First-principles data

* gaseous SnMeF3, name: trifluoro(methyl)tin: G0W0@ωB97X-D3(BJ)//ωB97X-D3(BJ) (remark: not checked against measurements) vertical ionization energy from occupied level 8 (counted from the HOMO, degenerate levels as one) 35.9 eV
* gaseous SnBr3I, name: tribromoiodotin: G0W0@ωB97X-D3(BJ)//ωB97X-D3(BJ) (remark: not checked against measurements) vertical ionization energy from occupied level 8 (counted from the HOMO, degenerate levels as one) 24.3 eV, vertical ionization energy from occupied level 9 (counted from the HOMO, degenerate levels as one) 24.9 eV
* gaseous Mg(SiMe3)2, name: bis(trimethylsilyl)magnesium: G0W0@ωB97X-D3(BJ)//ωB97X-D3(BJ) (remark: not checked against measurements) vertical ionization energy from occupied level 8 (counted from the HOMO, degenerate levels as one) 22.5 eV
* gaseous InH2(iPr), name: dihydrido(isopropyl)indium: G0W0@ωB97X-D3(BJ)//ωB97X-D3(BJ) (remark: not checked against measurements) vertical ionization energy from occupied level 8 (counted from the HOMO, degenerate levels as one) 15.3 eV, vertical ionization energy from occupied level 9 (counted from the HOMO, degenerate levels as one) 18.9 eV, vertical ionization energy from occupied level 10 (counted from the HOMO, degenerate levels as one) 22.2 eV, vertical ionization energy from occupied level 11 (counted from the HOMO, degenerate levels as one) 23.9 eV, vertical ionization energy from occupied level 12 (counted from the HOMO, degenerate levels as one) 24.3 eV, vertical ionization energy from occupied level 13 (counted from the HOMO, degenerate levels as one) 24.8 eV